Q: What does r2SCAN give for CuPd$_{2}$Zr (Pmmn)?
A: The net magnetic moment μ is 0.00 μB/atom.

Q: What does r2SCAN+rVV10 give for Rh$_{4}$Ru$_{5}$ (R$\bar{3}$m)?
A: The net magnetic moment μ is 0.00 μB/atom.

Q: What does r2SCAN give for pyrochlore Sn$_{2}$La$_{2}$O$_{7}$?
A: The net magnetic moment μ is 0.00 μB/atom.

Task: estimate the r2SCAN+rVV10 result for Au$_{3}$Ni (P4/mmm).
Answer: net magnetic moment μ 0.00 μB/atom

Task: estimate the r2SCANh result for ZnInGaO4 (R3m).
Answer: net magnetic moment μ 0.00 μB/atom

Task: estimate the r2SCAN+rVV10 result for SnSr$_{2}$ (Pnma).
Answer: net magnetic moment μ 0.00 μB/atom

Q: What does r2SCAN+rVV10 give for orthorhombic NbSrO$_{3}$?
A: The net magnetic moment μ is 0.00 μB/atom.

Q: What does r2SCAN+U give for NiO2 (R-3m)?
A: The net magnetic moment μ is 0.00 μB/atom.